DFT results

* CdZn4S3Te2 [Imm2]: HSE06 lowest optical phonon at the zone centre (negative if imaginary) 38.75 cm⁻¹
* NiAl4Ge [P4/mmm]: PBEsol lowest optical phonon at the zone centre (negative if imaginary) 126.8 cm⁻¹
* NbSb4 [C2/c]: r²SCAN lowest optical phonon at the zone centre (negative if imaginary) 55.40 cm⁻¹
* Co5Ni [P4/mmm]: MEAM (force field) lowest optical phonon at the zone centre (negative if imaginary) 103.5 cm⁻¹
* layered hexagonal MgMoN2: r²SCAN lowest optical phonon at the zone centre (negative if imaginary) 123.4 cm⁻¹, mean lattice thermal conductivity at 300 K 54.01 W/(m K), lattice thermal conductivity across the c axis at 300 K 65.96 W/(m K), lattice thermal conductivity along the c axis at 300 K 30.12 W/(m K), mean lattice thermal conductivity at 300 K with a single isotope of each element 66.02 W/(m K)
* Zn2CdHgS3Se [Pm]: PBEsol lowest optical phonon at the zone centre (negative if imaginary) 26.22 cm⁻¹
* Ba2LaRuO6 [R-3], uniaxial strain ε = +2% along [11-20]: PET-OMat-S (machine-learned potential) (remark: not the ground state) lowest optical phonon at the zone centre (negative if imaginary) 36.10 cm⁻¹
* MgZr3N [Pm-3m]: HSE06 lowest optical phonon at the zone centre (negative if imaginary) 161.6 cm⁻¹